Compound & Symmetry & Theory & Result \\
\hline
Sc2TiAl9 & P4/mmm & DFT (r2SCAN) & elastic constant C11 204 GPa; elastic constant C12 48.1 GPa; elastic constant C13 49.6 GPa; elastic constant C33 203 GPa; elastic constant C44 79.7 GPa; elastic constant C66 77.5 GPa \\
LaNiAl11 & C2/m & DFT (r2SCAN) & Vzz at the La nucleus -1.75 ×10²¹ V/m²; (Vxx − Vyy)/Vzz at the La site 0.47; absolute value of the nuclear quadrupole coupling constant of lanthanum 8.71 MHz; highest-frequency La NQR line 1.82 MHz; Vzz at the Ni nucleus -1.06 ×10²¹ V/m²; (Vxx − Vyy)/Vzz at the Ni site 0.23 \\
C14H16N2O6Zn & P-1 & r2SCAN+rVV10 & mh* (5° from b) 18 mₑ; m*h (10° off [10−1]) 45 mₑ \\
CsRbIn2Pb2 & P4mm & DFT (r2SCAN) & shortest In–Pb bond length 3.12 Å; shortest Rb–Pb bond length 3.74 Å; shortest Cs–Pb bond length 3.81 Å \\
ZrMo2Fe9 & R-3m & DFT (r2SCAN) & product of resistivity and electron mean free path along the least favourable axis 24.1 ×10⁻¹⁶ Ω m²; transport spin polarization 22 % \\
Cs2Ce2PuS6 & C2/m & hybrid DFT (HSE06) & theoretical Eg (direct) 0.89 eV \\
La4SnBiN & Cmcm & r2SCAN+rVV10 & number of 5d electrons per lanthanum atom in filled states 1.9; La 5d-band center vs. EF (occupied states) -2.17 eV; number of 4f electrons per lanthanum atom in filled states 0.2; La 4f-band center vs. EF (occupied states) -2.03 eV; number of 5s electrons per tin atom in filled states 1.4; Sn 5s-band center vs. EF (occupied states) -7.04 eV \\
SrIrAl2 & R3m & DFT (r2SCAN) & σ_abs/V for a small spherical nanoparticle in water at λ = 400–700 nm 29 μm²/μm³; σ_abs/V for a small spherical nanoparticle in water at λ = 700–1350 nm 6.2 μm²/μm³ \\
BaIn3Ga & I4mm & DFT (r2SCAN) & average Ba Bader charge 1.25 e; average In Bader charge -0.26 e; average Ga Bader charge -0.46 e \\
Co5Pt4 & I4/mmm & DFT (r2SCAN) & product of resistivity and electron mean free path along the least favourable axis 12.4 ×10⁻¹⁶ Ω m²; transport spin polarization 61 % \\
ordered Ba0.2Ca0.8Pd & P4/mmm & DFT (r2SCAN) & density of states at the Fermi level 0.28 per eV per atom \\
Zr2Cu2Zn & P4/mbm & DFT (r2SCAN) & smallest copper–copper separation d_min 2.47 Å; shortest Zr–Cu bond length 2.65 Å; shortest Cu–Zn bond length 2.72 Å \\
K2AgAsO4 & I-4 & DFT (r2SCAN) & mean atomic volume 16.8 Å³ per atom \\
K2Ti(BO3)2 & R-3m & DFT (r2SCAN) & electron effective mass mn* (density of states) 1.8 mₑ; CB effective density of states at room temperature 6e+19 per cm³; CB1–CB2 separation 0.45 eV; hole effective mass mh* 1.7 mₑ; effective hole mass for density of states calculations 2.8 mₑ; effective density of states for holes at room temperature 1.2e+20 per cm³ \\
Ti6MoSb2 & P-62m & DFT (r2SCAN) & electronic density of states N(EF) with SO coupling 0.82 per eV per atom \\
La3AuO6 & P2/m & r2SCAN shifted to the HSE06 gap & refractive index for 589 nm light polarised at an angle of 43° to the a-axis 2.04; refractive index at 28° from [001] at a wavelength of 589 nm 2.25; n (E ∥ b, λ = 589 nm) 2.29 \\